Calculated properties

r2SCAN gives an In atom (bonded to 6 O; 3.70 Å from the defect) at an O vacancy holding one H (charge +1; as H on metal; the missing O was bonded to 4 In; nearest metals In at 2.3 Å, In at 2.4 Å, In at 2.5 Å, In at 2.6 Å and In at 3.5 Å) in amorphous-phase In2O3 (remark: such values missed their lab check, which had only other elements; a learned potential made the glass) a ¹¹⁵In NQCC (C_Q) of -200 MHz and a ηQ of 0.43.

HSE06 on r²SCAN geometries gives an In atom (bonded to 6 O; 3.96 Å from the defect) at an O vacancy (charge 0; the missing O was bonded to 3 Ga; nearest metals Ga at 1.9 Å, Ga at 2.2 Å, Ga at 2.4 Å, Ga at 2.6 Å and Ga at 3.9 Å) in a-InGaO (In:Ga = 1:5) (remark: such values missed their lab check, which had only other elements; a learned potential made the glass) a ¹¹⁵In NQCC (C_Q) of -208 MHz.

LAK on r²SCAN geometries gives an In atom (bonded to 5 O; to 6 O without the defect; 2.36 Å from the defect) at an O vacancy (charge +2; the missing O was bonded to 4 In; nearest metals In at 2.4 Å, In at 2.4 Å, In at 2.5 Å, In at 2.6 Å and Zn at 3.7 Å) in a-InZnO (In:Zn = 5:1) (remark: such values missed their lab check, which had only other elements; a learned potential made the glass) a ¹¹⁵In NQCC (C_Q) of 276 MHz.

HSE06 on r²SCAN geometries gives an In atom (with a share of the trapped electrons; neighbours O at 2.09, 2.14, 2.15 and 2.20 Å; nearest metal In at 2.77 Å; 5.42 Å from the defect) at interstitial H (charge -1; as a hydroxyl; nearest metals Ga at 2.5 Å, Ga at 2.5 Å, In at 2.6 Å, In at 2.7 Å and In at 2.8 Å) in amorphous oxide with a metal composition of In:Ga:Zn = 4:1:1 (remark: such values missed their lab check, which had only other elements; a learned potential made the glass; the structure isn't a minimum in HSE06; metals trap two of the electrons, and in HSE06 such forms are almost never as stable as charge +1) a ¹¹⁵In NQCC (C_Q) of 328 MHz and a ηQ of 0.38.

LAK on r²SCAN geometries predicts that an In atom (bonded to 6 O at 2.10 to 2.45 Å) in a-InGaO (In:Ga = 1:1) (undefected host, quenched structure no. 5) (remark: such values missed their lab check, which had only other elements; a learned potential made the glass; the sign means little, as η is near 1) has a ¹¹⁵In NQCC (C_Q) of -200 MHz.

LAK on r²SCAN geometries gives an In atom (bonded to 5 O at 2.13 to 2.22 Å) in a-InZnO (In:Zn = 2:1) (undefected host, quenched structure no. 3) (remark: such values missed their lab check, which had only other elements; a learned potential made the glass; the sign means little, as η is near 1) a ¹¹⁵In NQCC (C_Q) of -142 MHz.

HSE06 on r²SCAN geometries gives an In atom (bonded to 6 O; 2.58 Å from the defect) at interstitial H (charge -1; as a hydroxyl; nearest metals Ga at 2.4 Å, Ga at 2.5 Å, In at 2.6 Å, Ga at 2.8 Å and In at 3.2 Å) in amorphous oxide with a metal composition of In:Ga:Zn = 2:3:1 (remark: such values missed their lab check, which had only other elements; a learned potential made the glass; the structure isn't a minimum in HSE06; metals trap two of the electrons, and in HSE06 such forms are almost never as stable as charge +1) a ¹¹⁵In NQCC (C_Q) of 137 MHz.

r²SCAN with semicore states predicts that an In atom (bonded to 6 O at 2.12 to 2.39 Å) in amorphous In-Ga-Zn oxide (In:Ga:Zn = 1:1:2) (defect-free, quenched sample 8) (remark: such values missed their lab check, which had only other elements; a learned potential made the glass) has a ¹¹⁵In NQCC (C_Q) of 199 MHz.

r2SCAN predicts that an In atom (bonded to 6 O; 3.61 Å from the defect) at an O vacancy (charge +2; the missing O was bonded to 4 In; nearest metals In at 2.2 Å, In at 2.6 Å, In at 2.7 Å, In at 3.1 Å and In at 3.6 Å) in amorphous In-Ga-Zn oxide (In:Ga:Zn = 3:1:1) (remark: such values missed their lab check, which had only other elements; a learned potential made the glass) has a ¹¹⁵In NQCC (C_Q) of 149 MHz and a ηQ of 0.67.

HSE06 on r²SCAN geometries predicts that an In atom (bonded to 5 O; to 6 O without the defect; 2.51 Å from the defect) at an O vacancy (charge +2; the missing O was bonded to 2 In and 1 Ga; nearest metals Ga at 2.0 Å, In at 2.5 Å, In at 3.0 Å, In at 3.2 Å and Ga at 3.4 Å) in a-InGaO (In:Ga = 3:1) (remark: such values missed their lab check, which had only other elements; a learned potential made the glass; includes a lasting rearrangement of the glass) has a ¹¹⁵In NQCC (C_Q) of -295 MHz.

LAK on r²SCAN geometries gives an In atom (bonded to 5 O and 1 H; to 5 O without the defect; 2.08 Å from the defect) at interstitial H (charge -1; as H on metal; nearest metals In at 1.8 Å, In at 2.1 Å, In at 2.8 Å, Ga at 3.1 Å and In at 3.2 Å) in amorphous oxide with a metal composition of In:Ga:Zn = 2:1:1 (remark: such values missed their lab check, which had only other elements; a learned potential made the glass; usually not the lowest form at this charge) a ¹¹⁵In NQCC (C_Q) of -127 MHz.

r2SCAN predicts that an In atom (bonded to 5 O; 3.73 Å from the defect) at an O vacancy holding one H (charge +1; as H on metal; the missing O was bonded to 1 In and 2 Ga; nearest metals Ga at 1.7 Å, Ga at 2.1 Å, In at 2.5 Å, Ga at 3.0 Å and Zn at 3.6 Å) in amorphous oxide with a metal composition of In:Ga:Zn = 3:2:1 (remark: such values missed their lab check, which had only other elements; a learned potential made the glass; the sign means little, as η is near 1) has a ¹¹⁵In NQCC (C_Q) of -153 MHz and a ηQ of 0.90.

LAK on r²SCAN geometries predicts that an In atom (bonded to 5 O; 3.80 Å from the defect) at interstitial H (charge -1; as H on metal; nearest metals Zn at 1.7 Å, In at 1.9 Å, Zn at 2.2 Å, In at 2.5 Å and Zn at 2.9 Å) in amorphous In-Zn oxide (In:Zn = 1:3) (remark: such values missed their lab check, which had only other elements; a learned potential made the glass; usually not the lowest form at this charge) has a ¹¹⁵In NQCC (C_Q) of 245 MHz.

r2SCAN predicts that an In atom (bonded to 6 O; 3.25 Å from the defect) at an O vacancy holding one H (charge -1; as H on metal; the missing O was bonded to 1 In and 3 Ga; nearest metals Ga at 1.7 Å, Ga at 1.9 Å, Ga at 2.2 Å, In at 2.5 Å and Ga at 3.4 Å) in a-InGaO (In:Ga = 1:2) (remark: such values missed their lab check, which had only other elements; a learned potential made the glass; it may ionize in a larger cell; metals trap two of the electrons, and in HSE06 such forms are almost never as stable as charge +1) has a ¹¹⁵In NQCC (C_Q) of -170 MHz and a ηQ of 0.20.

HSE06 on r²SCAN geometries predicts that an In atom (with a share of the trapped electrons; neighbours O at 2.12, 2.14, 2.15 and 2.22 Å; nearest metal In at 2.81 Å; 2.49 Å from the defect) at an O vacancy holding one H (charge -1; as H on metal; the missing O was bonded to 3 In and 1 Zn; nearest metals Zn at 2.1 Å, In at 2.3 Å, In at 2.5 Å, In at 2.5 Å and In at 2.8 Å) in amorphous InGaZnO4 of low density (5.53 g/cm³) (remark: such values missed their lab check, which had only other elements; a learned potential made the glass; it may ionize in a larger cell; metals trap two of the electrons, and in HSE06 such forms are almost never as stable as charge +1) has a ¹¹⁵In NQCC (C_Q) of 302 MHz and a ηQ of 0.55.

LAK on r²SCAN geometries gives an In atom (bonded to 6 O at 2.11 to 2.29 Å) in amorphous In-Zn oxide (In:Zn = 1:1) (defect-free, quenched sample 6) (remark: such values missed their lab check, which had only other elements; a learned potential made the glass) a ¹¹⁵In NQCC (C_Q) of 94 MHz.